crystal  symmetry  case  method  remark  result  measured
PSnTe2Y4  Imma, No. 74  C2/m order with 46% unlike pairs  r²SCAN  -  ρ 5.619 g/cm³; average nearest-neighbor distance 2.965 Å; unit cell dimension a 8.540 Å; lattice parameter b 8.654 Å; unit cell dimension c 12.16 Å  -
Al4S3Se  Cm, No. 8  -  rev-vdW-DF2  -  ρ 2.586 g/cm³; average nearest-neighbor distance 2.345 Å; unit cell dimension a 16.08 Å; lattice parameter b 3.630 Å; unit cell dimension c 6.282 Å; β (conventional cell) 97.41 deg  -
Ag5Ga2  P-1, No. 2  -  GGA-PBEsol  -  ρ 9.816 g/cm³; average nearest-neighbor distance 2.777 Å; unit cell dimension a 4.882 Å; lattice parameter b 4.931 Å; unit cell dimension c 5.018 Å; Ga-site bond length averaged over the 12 nearest neighbours 2.847 Å  -
SeTeZr  Cm, No. 8  -  r2SCAN+D3(BJ)  -  ρ 5.787 g/cm³; average nearest-neighbor distance 2.753 Å; unit cell dimension a 13.05 Å; lattice parameter b 7.778 Å; unit cell dimension c 9.301 Å; β (conventional cell) 133.6 deg  -
Cu5IrNi6  Immm, No. 71  -  GGA-PBEsol  -  ρ 10.77 g/cm³; average nearest-neighbor distance 2.476 Å; unit cell dimension a 3.533 Å; lattice parameter b 7.075 Å; unit cell dimension c 10.63 Å; Ir-site bond length averaged over the 12 nearest neighbours 2.513 Å  -
F6RhZn  P-3, No. 147  -  r²SCAN  -  ρ 4.880 g/cm³; average nearest-neighbor distance 1.921 Å; unit cell dimension a 4.972 Å; unit cell dimension c 13.46 Å  -
As4CaO8Sr  Cm, No. 8  -  r2SCAN+D3(BJ)  -  ρ 4.113 g/cm³; average nearest-neighbor distance 1.861 Å; unit cell dimension a 18.08 Å; lattice parameter b 4.068 Å; unit cell dimension c 6.187 Å; β (conventional cell) 99.70 deg  -
Fe2GeMo  Ama2, No. 40  -  r²SCAN  -  ρ 8.604 g/cm³; average nearest-neighbor distance 2.428 Å; unit cell dimension a 4.653 Å; lattice parameter b 6.811 Å; unit cell dimension c 6.827 Å; Fe-site bond length averaged over the 14 nearest neighbours 2.769 Å  -
wurtzite gallium antimonide  -  -  r²SCAN  -  ρ 5.516 g/cm³; average nearest-neighbor distance 2.652 Å; unit cell dimension a 4.321 Å; unit cell dimension c 7.128 Å; Ga-site bond length averaged over the 4 nearest neighbours 2.655 Å  GaSb (F-43m): density 5.61 g/cm³ (300 K)
ZrBi2  Pnma  -  r²SCAN  -  ρ 10.45 g/cm³; average nearest-neighbor distance 3.075 Å; unit cell dimension a 7.763 Å; lattice parameter b 4.171 Å; unit cell dimension c 9.994 Å; Zr-site bond length averaged over the 9 nearest neighbours 3.175 Å  -
O4PtSe  Cmcm, No. 63  -  r²SCAN  -  ρ 7.806 g/cm³; average nearest-neighbor distance 1.860 Å; unit cell dimension a 6.529 Å; lattice parameter b 6.847 Å; Pt-site bond length averaged over the 6 nearest neighbours 2.022 Å  -
Cu4MgZr  F-43m, No. 216  -  r²SCAN  -  ρ 7.145 g/cm³; average nearest-neighbor distance 2.614 Å; unit cell dimension a 7.005 Å; Mg-site bond length averaged over the 16 nearest neighbours 2.936 Å  -
L12 AgPt3  -  +1% uniaxial strain along [110]  r²SCAN  -  ρ 18.31 g/cm³; average nearest-neighbor distance 2.806 Å; min. Ag–1NN distance 2.806 Å; longest Ag bond length in the first coordination shell 2.837 Å; strain averaged over the two transverse directions -0.367 %  -
Ti4AlGa  Cmmm  -  r²SCAN  -  ρ 4.859 g/cm³; average nearest-neighbor distance 2.765 Å; unit cell dimension a 4.504 Å; lattice parameter b 9.703 Å; unit cell dimension c 4.506 Å; Ti-site bond length averaged over the 9 nearest neighbours 2.822 Å  -
titanium(III) oxyfluoride (TiOF)  P41212, No. 92  -  r²SCAN  -  ρ 4.002 g/cm³; average nearest-neighbor distance 1.934 Å; unit cell dimension a 4.835 Å; unit cell dimension c 5.884 Å; Ti-site bond length averaged over the 6 nearest neighbours 2.034 Å  TiOF (rutile, P42/mnm): density 4.22 g/cm³ (X-ray density, X-ray cell)
Si4Ti2WZr  Pmmm, No. 47  -  r²SCAN  -  ρ 6.552 g/cm³; average nearest-neighbor distance 2.586 Å; unit cell dimension a 3.621 Å; lattice parameter b 4.495 Å; unit cell dimension c 7.522 Å; W-site bond length averaged over the 12 nearest neighbours 2.778 Å  -
Mg4SSeTe2  P1, No. 1  -  HSE06  -  ρ 3.354 g/cm³; average nearest-neighbor distance 2.570 Å; unit cell dimension a 7.464 Å; lattice parameter b 7.484 Å; unit cell dimension c 8.690 Å  -
Ag2Mn3Rh  Amm2, No. 38  -  r²SCAN  not the ground state  ρ 8.485 g/cm³; average nearest-neighbor distance 2.705 Å; unit cell dimension a 4.685 Å; lattice parameter b 8.318 Å; unit cell dimension c 4.856 Å; Mn-site bond length averaged over the 12 nearest neighbours 2.818 Å  -
GaRu3  Pm-3m, No. 221  -  r²SCAN  -  ρ 11.23 g/cm³; average nearest-neighbor distance 2.691 Å; unit cell dimension a 3.806 Å; Ru-site bond length averaged over the 12 nearest neighbours 2.691 Å  -
Ni7Sn  P-6m2  -  GGA-PBEsol  -  ρ 9.592 g/cm³; average nearest-neighbor distance 2.474 Å; unit cell dimension a 5.072 Å; unit cell dimension c 4.115 Å; Sn-site bond length averaged over the 12 nearest neighbours 2.553 Å  -
CaO6Sn3Zn2  Cmm2, No. 35  -  r2SCAN+D3(BJ)  -  ρ 5.022 g/cm³; average nearest-neighbor distance 2.070 Å; unit cell dimension a 5.466 Å; lattice parameter b 16.50 Å; unit cell dimension c 4.569 Å; Ca-site bond length averaged over the 4 nearest neighbours 2.274 Å  -
PbPt7  Fm-3m, No. 225  -2% biaxial strain in the (110) plane  r²SCAN  -  ρ 20.21 g/cm³; average nearest-neighbor distance 2.786 Å; min. Pt–1NN distance 2.786 Å; longest Pt bond length in the first coordination shell 2.943 Å; relative change in the (110) interplanar spacing 3.534 %  -
AsSbSc2  Fd-3m, No. 227  -  r²SCAN  -  ρ 5.184 g/cm³; average nearest-neighbor distance 2.805 Å; unit cell dimension a 11.37 Å  -
Zr4NO  Cmmm  -  r²SCAN  -  ρ 6.799 g/cm³; average nearest-neighbor distance 2.235 Å  -
Mn2NpSi2  I4/mmm, No. 139  -  GGA-PBEsol  -  ρ 9.031 g/cm³; average nearest-neighbor distance 2.458 Å; unit cell dimension a 3.794 Å; unit cell dimension c 10.30 Å; Mn-site bond length averaged over the 4 nearest neighbours 2.337 Å  a = 3.895, c = 9.538 Å (ThCr2Si2 type)
AuBiCa  P63/mmc, No. 194  -  r²SCAN  -  ρ 9.029 g/cm³; average nearest-neighbor distance 2.993 Å; unit cell dimension a 4.788 Å; unit cell dimension c 8.265 Å; Au-site bond length averaged over the 3 nearest neighbours 2.764 Å  -
Ge4S3SnTe2  R3m, No. 160  -  r2SCAN+rVV10  -  ρ 5.285 g/cm³; average nearest-neighbor distance 2.683 Å; unit cell dimension a 3.989 Å; unit cell dimension c 52.02 Å; Ge-site bond length averaged over the 6 nearest neighbours 2.868 Å  -
Co6FeMn  Pmmm, No. 47  -  GGA-PBEsol  doubtful  ρ 9.311 g/cm³; average nearest-neighbor distance 2.443 Å  -
Au2CdSe3SiTe  Cm, No. 8  -  HSE06  -  ρ 7.013 g/cm³; average nearest-neighbor distance 2.433 Å; unit cell dimension a 8.579 Å; lattice parameter b 8.404 Å; unit cell dimension c 7.234 Å; β (conventional cell) 125.3 deg  -
CdHgSe3TeZn2  Cc, No. 9  -  HSE06  -  ρ 6.092 g/cm³; average nearest-neighbor distance 2.553 Å; unit cell dimension a 14.74 Å; lattice parameter b 8.555 Å; unit cell dimension c 8.546 Å; β (conventional cell) 125.1 deg  -
GeNi2Pd3Si4  Amm2, No. 38  -  r²SCAN  -  ρ 7.189 g/cm³; average nearest-neighbor distance 2.447 Å; unit cell dimension a 2.762 Å; lattice parameter b 3.679 Å; unit cell dimension c 28.26 Å; avg. 1NN shell distance (Pd site) 2.667 Å  -
C28H18P6  P-1, No. 2  -  HSE06+D3  -  ρ 1.376 g/cm³; average nearest-neighbor distance 1.240 Å; unit cell dimension a 8.790 Å; lattice parameter b 9.476 Å; unit cell dimension c 9.829 Å; avg. 1NN shell distance (P site) 1.523 Å  -